Calculations on La-doped tetragonal (P42/nmc) Hf$_{0.5}$Zr$_{0.5}$O$_2$ with La on 6.25% of cation sites and compensating vacancies on 1.56% of O sites (epitaxial constraint: polar phase (111), biaxial strain +2%, orientation of lowest energy for this phase, 1 SQS, Hf$_{15}$Zr$_{15}$La$_2$O$_{63}$) with r2SCAN+rVV10 (remark: the tetragonal cell is distorted, and is tetragonal only on average) yield a cell volume per cation of 34.63 Å^3 and a (σ$_{xx}$ + σ$_{yy}$)/2 with z along the plane normal, tensile positive of 2.4 GPa.
With r2SCAN+rVV10, we obtain for wurtzite GaN alloyed with Sc at 25% of the cation sites ((0001) film, ε$_{xx}$ = ε$_{yy}$ = -2%, single SQS cell (Ga$_{36}$Sc$_{12}$N$_{48}$)) a cell volume per cation of 23.45 Å^3, a c-to-a ratio of 1.650, an average internal parameter u of 0.3758 and a (σ$_{xx}$ + σ$_{yy}$)/2 with z along the plane normal, tensile positive of -7.2 GPa.
With r2SCAN+rVV10, we obtain for polar orthorhombic (Pca21) HfO2 with Sc on 12.5% of the cation sites and compensating vacancies on 3.12% of the O sites (stress-free, one quasi-random Hf28Sc4O62 cell, uniform polarization reversal with the polar and spacer layers swapping roles) a transition-state volume per cation of 33.08 Å^3 and a calculated energy gap (at the transition state) of 4.47 eV.
With r2SCAN+rVV10, we obtain for Pca2_1 HfO$_2$:Si (6.25% of cation sites) with the dopants placed in successive adjacent cation planes perpendicular to the polar phase's c axis (homogeneous switching, Pca2_1 → Pbcm → Pca2_1 with O crossing the cation planes, stress-free Hf$_{30}$Si$_2$O$_{64}$ cell) a transition-state volume per cation of 32.06 Å^3 and a calculated energy gap (at the transition state) of 4.68 eV.
With r2SCAN+rVV10, we obtain for wurtzite AlN alloyed with Sc at 4.17% of the cation sites (0 GPa, one Al$_{46}$Sc$_2$N$_{48}$ quasirandom supercell, lowest of the unconstrained ferroelectric switching paths found, 48 formula units) a transition-state volume per cation of 21.44 Å^3, a c/a ratio at the saddle point of 1.613 and a calculated energy gap (at the transition state) of 4.29 eV.
Calculations on layered hexagonal AlN doped with 66.7 cat% Ga, held flat (unstressed, disorder represented by a single Ga$_{32}$Al$_{16}$N$_{48}$ quasirandom cell) with r2SCAN+rVV10 yield a cell volume per cation of 21.25 Å^3 and a c-to-a ratio of 1.370.
With r2SCAN+rVV10, we obtain for m-Hf$_{0.5}$Zr$_{0.5}$O$_2$ (P21/c) (epitaxial constraint: polar phase (111), biaxial strain +2%, orientation of lowest energy for this phase, 1 SQS, Hf$_{16}$Zr$_{16}$O$_{64}$) a cell volume per cation of 33.53 Å^3 and a (σ$_{xx}$ + σ$_{yy}$)/2 with z along the plane normal, tensile positive of -2.1 GPa.
Calculations on layered hexagonal Ga$_{0.75}$Sc$_{0.25}$N doped with 12.5 cat% La, held flat (unstressed, disorder represented by a single Ga$_{30}$Sc$_{12}$La$_6$N$_{48}$ quasirandom cell) with r2SCAN+rVV10 yield a cell volume per cation of 25.54 Å^3 and a c-to-a ratio of 1.345.